Simulation summary

At the r²SCAN level, In5PAsSb3 in R3m shows a formation energy of -0.26 eV/atom.
At the SevenNet-0 (machine-learned potential) level, Zn3HgS2Se2 in R3m shows a formation energy of -0.58 eV/atom.
At the PET-OMat-S (machine-learned potential) level, In5PAs2Sb2 in Imm2 shows a formation energy of -0.17 eV/atom.
At the SCAN+rVV10 level, monoclinic GaInCdSe2Te2 in C2 shows a formation energy of -0.51 eV/atom.
According to r²SCAN, CuAg7Ge in Imm2 has a formation energy of 0.10 eV/atom.
According to GGA-PBEsol, monoclinic HfWSi2 in P2_1/m has a formation energy of -0.45 eV/atom.
At the PET-OMat-S (machine-learned potential) level, rhombohedral Sn3Hg5Se8 in R-3m shows a formation energy of -0.21 eV/atom.
According to DFT-LDA, tetragonal PtNaPO4 in I4/mcm (remark: doubtful: it includes the strain energy of another functional's geometry) has a formation energy of -1.80 eV/atom.
At the HSE level, orthorhombic CuRu3 in Pmmm shows a formation energy of 0.28 eV/atom.
At the r2SCAN+D3(BJ)-ATM level, monoclinic ordered Sn0.5Si0.5Ge2N4 in Pm (remark: doubtful: it includes the strain energy of another functional's geometry) shows a formation energy of -0.26 eV/atom.
At the r2SCAN+D3(BJ)-ATM level, hexagonal RbScO2 in P6_3/mmc shows a formation energy of -2.70 eV/atom.
According to r²SCAN, CaTaNbO6 in Cm has a formation energy of -3.18 eV/atom.